At the r2SCAN level, F at the O position complexed with Al at the Ti position in rutile TiO2 in P42/mnm (charge 0, atom: F with 1 Al at 1.91 Å, 2 Ti at 2.16 to 2.18 Å and 1 O at 2.47 Å, part of the defect) shows a ground-state q_Bader(F) of -0.84 e.
At the r2SCAN level, a single F atom inserted into amorphous Ir45Ta55 (in one cell, at the highest saddle of the easiest endless path, with nearby atoms Ta 2.03, Ta 2.12, Ta 2.15, Ta 2.40 Å away) (remark: a learned potential made the glass) shows a F net atomic charge (Bader partitioning) of -0.85 e, an approximate partial volume of F of 10.0 Å³ and a largest displacement magnitude among host atoms (on Ta) of 0.49 Å.
According to r2SCAN on r2SCAN+rVV10 geometries, an F atom (in F4Mo; bonded to Mo; one of 2 alike) of reacted MoF6 (split into F4Mo (on Ta) and 2 × F (on Ta)) on bare θ-TaN(0001), ending in Ta (coverage 1.12 × 10¹⁴ cm⁻²) (remark: the surface is metastable, as it has a lower form; other products may be lower) has a Bader atomic charge q(F) in the electronic ground state of -0.62 e, a Bader atomic charge q(F) in the core-hole final state, hole charge counted of 0.01 e and an increase in the adsorbate's Bader electron population with the core hole (an overestimate of the charge transfer) of 0.78.
At the r2SCAN on r2SCAN+rVV10 geometries level, a surface F atom (bonded to Hf, and to In of the adsorbate; 0.1 Å above the adsorbate-free surface's top heavy atom) beside intact adsorbed InMe3 on fluorinated monoclinic HfO2(-111), with 18.3 F per nm² (coverage 0.76 per nm²) (remark: the surface is metastable, as it has a lower form; partly dissociated, with a bond stretched by over 18%; at best metastable, as a reacted form is lower; a bond of the surface opens) shows a Bader atomic charge q(F) in the electronic ground state of -0.74 e and a Bader atomic charge q(F) in the core-hole final state, hole charge counted of 0.00 e.
At the r2SCAN on r2SCAN+rVV10 geometries level, an F atom (in F5W; bonded to W; one of 5 alike) of the adsorbed product of the step Si-H* + WF6 → Si-WF5* + HF on Si0.5Ge0.5(100)-(2×1):H with one H per dimer atom (coverage 0.82 × 10¹⁴ cm⁻²) (remark: one random arrangement of the alloy; the product may have lower forms) shows a Bader atomic charge q(F) in the electronic ground state of -0.61 e and a difference between the highest and lowest initial-state F 1s shifts of like atoms of 0.40 eV.